First-principles data

Within HISS, an O vacancy near the interface of amorphous Al2O3 on amorphous In3GaZn2O8 (0.4 Å into the amorphous Al2O3 from interface 2) (remark: one site in one model; one charge is only metastable; a nearby site is lower; a lower state of another sort isn't counted; includes a wider rearrangement of the stack; a lower structure may be missing; the same calculation in HSE06 missed its lab check) is found to have a (+2/+1) charge transition level above the VBM of amorphous In3GaZn2O8 of 4.00 eV and a (+2/0) charge transition level above the VBM of amorphous In3GaZn2O8 of 3.28 eV.

An N atom (bonded to 2 C and Si, and to Si of the surface) of intact adsorbed SiMe3(NMe2) on bare Si(100), with buckled dimers (p(2×2)) (coverage 0.85 per nm²) was studied in r²SCAN on r²SCAN+rVV10 geometries, where its Bader charge on N in the ground state equals -1.59 e, its final-state Bader charge of N, including the core-hole charge equals -1.38 e and its change in adsorbate Bader electron population from the ground state to the core-hole state (overestimates electron transfer) equals 0.21.

The reaction N-H* + butanal → N-(butanal·H)* on AlN(0001) with every outermost Al atom capped, 75% by NH2 and 25% by NH3 (1.00 nm² surface unit cell, gas-phase pressure of 10 Pa) was studied in transition-state theory on r²SCAN+rVV10 (remark: this method missed its lab check on sticking probabilities; a lower, reacted state exists; the polar slab has an unscreened field), where its Arrhenius activation energy referenced to the adsorbed state at 250 °C equals 0.66 eV, its log10 of the prefactor of the reaction from the adsorbed state in s⁻¹ at 250 °C equals 10.6, its decadic logarithm of the rate coefficient in s⁻¹ for reaction out of the adsorbed state at 250 °C equals 4.3, its log10(k_−1/s⁻¹) for the reverse step at 250 °C equals 11.8 and its log10 of the forward turnover frequency in s⁻¹ at 250 °C, neglecting the reverse reaction equals -3.9.

The point defect Fe_{Al} in α-Al2O3 in R-3c (charge -2, spin 3/2, about C3 symmetry, nucleus: Al with 6 O at 1.80 to 2.09 Å, 2.76 Å from the atom with the most spin, mean of 3 alike) was studied in hybrid DFT (HSE06) (remark: the isotropic part lacks core polarization), where its smallest-magnitude principal component of A(²⁷Al) equals 1.14 MHz, its intermediate-magnitude principal value of the ²⁷Al hyperfine tensor equals -1.50 MHz and its largest-magnitude principal component of A(²⁷Al) equals -1.55 MHz.